DFT results

SiH(NMe2)3 adsorbed on dried amorphous SiO2, with strained, exposed Si and 1.4 free OH per nm², coverage 0.69 per nm², intact by r²SCAN+rVV10 (remark: one small patch, and a learned potential made the glass; the surface is metastable, as it has a lower form; at best metastable, as a reacted form is lower in r2SCAN+rVV10) -> adsorption-induced deformation energy of the surface 1.28 eV, energy cost of distorting the adsorbate from its free geometry to its adsorbed geometry 0.62 eV, interaction energy of the deformed adsorbate and surface -3.63 eV, nonlocal dispersion component of E_ads -0.63 eV
atomic F adsorbed on AlN(10-10), with one F on each top Al and one H on each top N, coverage 1.08 per nm² by r²SCAN+rVV10 (remark: a bond of the surface opens) -> adsorption-induced deformation energy of the surface 4.46 eV, interaction energy of the deformed adsorbate and surface -6.36 eV, nonlocal dispersion component of E_ads -0.09 eV, ΔZPE of adsorption 0.07 eV, maximum adsorbate vibrational wavenumber (harmonic approximation) 725 cm^-1
HNMe2 adsorbed on bare monoclinic HfO2(001), coverage 0.95 per nm², intact by r²SCAN+rVV10 (remark: the surface is metastable, as it has a lower form) -> adsorption-induced deformation energy of the surface 0.29 eV, energy cost of distorting the adsorbate from its free geometry to its adsorbed geometry 0.04 eV, interaction energy of the deformed adsorbate and surface -2.07 eV, nonlocal dispersion component of E_ads -0.30 eV
MoO2Cl2 adsorbed on Ru(0001), with a quarter layer of O in hcp hollows (2×2), coverage 0.99 per nm², intact by r²SCAN+rVV10 (remark: at best metastable, as a reacted form is lower in r2SCAN+rVV10) -> adsorption-induced deformation energy of the surface 0.86 eV, energy cost of distorting the adsorbate from its free geometry to its adsorbed geometry 3.15 eV, interaction energy of the deformed adsorbate and surface -6.51 eV, nonlocal dispersion component of E_ads -0.74 eV, ΔZPE of adsorption 0.00 eV, maximum adsorbate vibrational wavenumber (harmonic approximation) 998 cm^-1
SiH2(NHtBu)2 adsorbed on amorphous Al2O3 with 7.2 F per nm², coverage 0.45 per nm², intact by r²SCAN+rVV10 (remark: one small patch, and a learned potential made the glass; the surface is metastable, as it has a lower form; a bond of the surface opens) -> adsorption-induced deformation energy of the surface 1.28 eV, energy cost of distorting the adsorbate from its free geometry to its adsorbed geometry 0.55 eV, interaction energy of the deformed adsorbate and surface -3.81 eV, nonlocal dispersion component of E_ads -0.61 eV
hexafluorobutadiene adsorbed on bare NiSi(010), in the setting Pnma, whose b is the shortest axis, coverage 0.89 per nm², intact by r²SCAN+rVV10 (remark: the thin slab distorts; the surface is metastable, as it has a lower form; at best metastable, as a reacted form is lower in r2SCAN+rVV10) -> adsorption-induced deformation energy of the surface 0.11 eV, energy cost of distorting the adsorbate from its free geometry to its adsorbed geometry 3.36 eV, interaction energy of the deformed adsorbate and surface -6.22 eV, nonlocal dispersion component of E_ads -0.52 eV
(3-aminopropyl)triethoxysilane adsorbed on Si(100)-(2×1), with one H on each dimer atom, coverage 0.42 per nm², intact by r²SCAN+rVV10 -> adsorption-induced deformation energy of the surface 0.02 eV, energy cost of distorting the adsorbate from its free geometry to its adsorbed geometry 0.01 eV, interaction energy of the deformed adsorbate and surface -0.67 eV, nonlocal dispersion component of E_ads -0.42 eV
bare m-ZrO2(-111) with adsorbed SiH3(NiPr2), coverage 0.75 per nm², intact by r²SCAN+rVV10 -> adsorption-induced deformation energy of the surface 0.57 eV, energy cost of distorting the adsorbate from its free geometry to its adsorbed geometry 1.96 eV, interaction energy of the deformed adsorbate and surface -3.79 eV, nonlocal dispersion component of E_ads -0.66 eV
RuCpEt(CO)2 adsorbed on β-Si3N4(0001) with 6.0 NH2 and 6.0 NH per nm², coverage 0.67 per nm², intact by r²SCAN+rVV10 -> adsorption-induced deformation energy of the surface 0.01 eV, energy cost of distorting the adsorbate from its free geometry to its adsorbed geometry 0.02 eV, interaction energy of the deformed adsorbate and surface -0.65 eV, nonlocal dispersion component of E_ads -0.40 eV
TiCl4 on bare tetragonal rutile SnO2(110), coverage 0.78 per nm², intact by r²SCAN+rVV10 (remark: partly dissociated, with a bond stretched by over 18%; at best metastable, as a reacted form is lower in r2SCAN+rVV10) -> adsorption-induced deformation energy of the surface 2.15 eV, energy cost of distorting the adsorbate from its free geometry to its adsorbed geometry 4.36 eV, interaction energy of the deformed adsorbate and surface -8.63 eV, nonlocal dispersion component of E_ads -0.60 eV, ΔZPE of adsorption 0.03 eV, maximum adsorbate vibrational wavenumber (harmonic approximation) 424 cm^-1
CF3COOH adsorbed on bare cubic TaN(100), distorted, coverage 0.65 per nm², intact by r²SCAN+rVV10 (remark: the thin slab distorts; the surface is metastable, as it has a lower form) -> adsorption-induced deformation energy of the surface 0.96 eV, energy cost of distorting the adsorbate from its free geometry to its adsorbed geometry 3.60 eV, interaction energy of the deformed adsorbate and surface -7.22 eV, nonlocal dispersion component of E_ads -0.41 eV
Mo(CO)6 on the bare p(2×2)-reconstructed Ge(100) surface with buckled dimers, coverage 0.78 per nm², intact by r²SCAN+rVV10 (remark: at best metastable, as a reacted form is lower in r2SCAN+rVV10) -> adsorption-induced deformation energy of the surface 0.01 eV, energy cost of distorting the adsorbate from its free geometry to its adsorbed geometry 0.01 eV, interaction energy of the deformed adsorbate and surface -0.52 eV, nonlocal dispersion component of E_ads -0.39 eV
Zr(NEtMe)4 adsorbed on bare C54-TiSi2(001), coverage 0.64 per nm², intact by r²SCAN+rVV10 (remark: the thin slab distorts; the surface is metastable, as it has a lower form; a bond of the surface opens) -> adsorption-induced deformation energy of the surface 0.88 eV, energy cost of distorting the adsorbate from its free geometry to its adsorbed geometry 2.63 eV, interaction energy of the deformed adsorbate and surface -6.94 eV, nonlocal dispersion component of E_ads -1.21 eV
HCl adsorption on the bare tetragonal-phase SrTiO3(001) slab, TiO2 termination, coverage 0.83 per nm², intact by r²SCAN+rVV10 (remark: the real surface's reconstruction is left out; at best metastable, as a reacted form is lower in r2SCAN+rVV10) -> adsorption-induced deformation energy of the surface 0.00 eV, energy cost of distorting the adsorbate from its free geometry to its adsorbed geometry 0.00 eV, interaction energy of the deformed adsorbate and surface -0.20 eV, nonlocal dispersion component of E_ads -0.11 eV, ΔZPE of adsorption 0.03 eV, maximum adsorbate vibrational wavenumber (harmonic approximation) 2947 cm^-1
aniline adsorbed on TiN(111), with a full layer of O in the places of the next N, and H on one O in three, coverage 1.08 per nm², intact by r²SCAN+rVV10 (remark: an idealized termination) -> adsorption-induced deformation energy of the surface 0.07 eV, energy cost of distorting the adsorbate from its free geometry to its adsorbed geometry 0.02 eV, interaction energy of the deformed adsorbate and surface -1.00 eV, nonlocal dispersion component of E_ads -0.42 eV
acetic acid molecule adsorbed on the bare (110) surface of RuO2, coverage 0.85 per nm², intact by r²SCAN+rVV10 (remark: the slab's magnetism is unchecked; the slab's magnetism is probably much exaggerated; at best metastable, as a reacted form is lower in r2SCAN+rVV10) -> adsorption-induced deformation energy of the surface 0.14 eV, energy cost of distorting the adsorbate from its free geometry to its adsorbed geometry 0.49 eV, interaction energy of the deformed adsorbate and surface -2.46 eV, nonlocal dispersion component of E_ads -0.29 eV
SiPh(OMe)3 adsorbed on amorphous Si2N2O with 1.7 NH2, 3.4 OH and 3.4 NH per nm², coverage 0.85 per nm², intact by r²SCAN+rVV10 (remark: one small patch, and a learned potential made the glass; the surface is metastable, as it has a lower form) -> adsorption-induced deformation energy of the surface 0.10 eV, energy cost of distorting the adsorbate from its free geometry to its adsorbed geometry 0.08 eV, interaction energy of the deformed adsorbate and surface -1.18 eV, nonlocal dispersion component of E_ads -0.57 eV
Sn(NMe2)4 adsorbed on bare Mo(110), coverage 0.89 per nm², intact by r²SCAN+rVV10 (remark: at best metastable, as a reacted form is lower in r2SCAN+rVV10) -> adsorption-induced deformation energy of the surface 0.41 eV, energy cost of distorting the adsorbate from its free geometry to its adsorbed geometry 2.42 eV, interaction energy of the deformed adsorbate and surface -6.56 eV, nonlocal dispersion component of E_ads -1.30 eV
NEt3 adsorbed on bare Cu(111), coverage 1.14 per nm², intact by r²SCAN+rVV10 -> adsorption-induced deformation energy of the surface 0.01 eV, energy cost of distorting the adsorbate from its free geometry to its adsorbed geometry 0.12 eV, interaction energy of the deformed adsorbate and surface -1.12 eV, nonlocal dispersion component of E_ads -0.58 eV
H2Se adsorbed on bare anatase TiO2(101), coverage 0.86 per nm², intact by r²SCAN+rVV10 -> adsorption-induced deformation energy of the surface 0.11 eV, energy cost of distorting the adsorbate from its free geometry to its adsorbed geometry 0.00 eV, interaction energy of the deformed adsorbate and surface -0.82 eV, nonlocal dispersion component of E_ads -0.19 eV, ΔZPE of adsorption 0.07 eV, maximum adsorbate vibrational wavenumber (harmonic approximation) 2418 cm^-1
Mo(CO)6* on diamond(100)-2×1 with singly H-terminated dimer atoms, coverage 0.99 per nm², intact by r²SCAN+rVV10 -> adsorption-induced deformation energy of the surface 0.00 eV, energy cost of distorting the adsorbate from its free geometry to its adsorbed geometry 0.01 eV, interaction energy of the deformed adsorbate and surface -0.38 eV, nonlocal dispersion component of E_ads -0.34 eV
SiMe3Cl adsorbed on bare Si0.5Ge0.5(100), with buckled dimers (p(2×2)), coverage 0.82 per nm², intact by r²SCAN+rVV10 (remark: one random arrangement of the alloy; at best metastable, as a reacted form is lower in r2SCAN+rVV10) -> adsorption-induced deformation energy of the surface 0.12 eV, energy cost of distorting the adsorbate from its free geometry to its adsorbed geometry 0.08 eV, interaction energy of the deformed adsorbate and surface -0.88 eV, nonlocal dispersion component of E_ads -0.34 eV
ZrCl4 adsorbed on Ir(111)-(2×2)-O with 0.25 ML O in fcc hollows, coverage 0.98 per nm², intact by r²SCAN+rVV10 -> adsorption-induced deformation energy of the surface 0.31 eV, energy cost of distorting the adsorbate from its free geometry to its adsorbed geometry 1.50 eV, interaction energy of the deformed adsorbate and surface -4.36 eV, nonlocal dispersion component of E_ads -0.80 eV, ΔZPE of adsorption 0.02 eV, maximum adsorbate vibrational wavenumber (harmonic approximation) 392 cm^-1
(3-dimethylaminopropyl)dimethylindium adsorbed on fluorinated bixbyite In2O3(111), with 10.1 F per nm², coverage 0.56 per nm², intact by r²SCAN+rVV10 (remark: partly dissociated, with a bond stretched by over 18%; one of several forms of this termination; a bond of the surface opens) -> adsorption-induced deformation energy of the surface 2.90 eV, energy cost of distorting the adsorbate from its free geometry to its adsorbed geometry 4.06 eV, interaction energy of the deformed adsorbate and surface -9.39 eV, nonlocal dispersion component of E_ads -0.60 eV
methanol adsorbed on clean Ni(111), coverage 1.20 per nm², intact by r²SCAN+rVV10 -> adsorption-induced deformation energy of the surface 0.06 eV, energy cost of distorting the adsorbate from its free geometry to its adsorbed geometry 0.02 eV, interaction energy of the deformed adsorbate and surface -0.83 eV, nonlocal dispersion component of E_ads -0.23 eV, ΔZPE of adsorption 0.04 eV, maximum adsorbate vibrational wavenumber (harmonic approximation) 3692 cm^-1
tricarbonyl(2,3-dimethylbutadiene)ruthenium adsorbed on bare monoclinic WO3(001), coverage 0.92 per nm², intact by r²SCAN+rVV10 -> adsorption-induced deformation energy of the surface 0.11 eV, energy cost of distorting the adsorbate from its free geometry to its adsorbed geometry 0.05 eV, interaction energy of the deformed adsorbate and surface -1.22 eV, nonlocal dispersion component of E_ads -0.58 eV
SiH(NMe2)3 adsorbed on amorphous InGaZnO4 with 6.9 OH per nm², coverage 0.86 per nm², intact by r²SCAN+rVV10 (remark: one small patch, and a learned potential made the glass; the surface is metastable, as it has a lower form; at best metastable, as a reacted form is lower in r2SCAN+rVV10) -> adsorption-induced deformation energy of the surface 1.18 eV, energy cost of distorting the adsorbate from its free geometry to its adsorbed geometry 1.60 eV, interaction energy of the deformed adsorbate and surface -4.00 eV, nonlocal dispersion component of E_ads -0.75 eV
atomic Cl adsorbed on fluorinated rutile GeO2(110), with 5.6 terminal F and 5.6 bridging F per nm², coverage 0.93 per nm² by r²SCAN+rVV10 -> adsorption-induced deformation energy of the surface 0.00 eV, interaction energy of the deformed adsorbate and surface -0.20 eV, nonlocal dispersion component of E_ads -0.10 eV, ΔZPE of adsorption 0.01 eV
adsorbed BH3 on bare Co(0001), coverage 1.19 per nm², intact by r²SCAN+rVV10 -> adsorption-induced deformation energy of the surface 0.10 eV, energy cost of distorting the adsorbate from its free geometry to its adsorbed geometry 0.77 eV, interaction energy of the deformed adsorbate and surface -3.28 eV, nonlocal dispersion component of E_ads -0.21 eV, ΔZPE of adsorption 0.05 eV, maximum adsorbate vibrational wavenumber (harmonic approximation) 2110 cm^-1
Si(nPr)Cl3 adsorbed on W(110), with half a layer of O in threefold hollows (2×1), coverage 0.88 per nm², intact by r²SCAN+rVV10 (remark: at best metastable, as a reacted form is lower in r2SCAN+rVV10) -> adsorption-induced deformation energy of the surface 0.01 eV, energy cost of distorting the adsorbate from its free geometry to its adsorbed geometry 0.03 eV, interaction energy of the deformed adsorbate and surface -0.82 eV, nonlocal dispersion component of E_ads -0.59 eV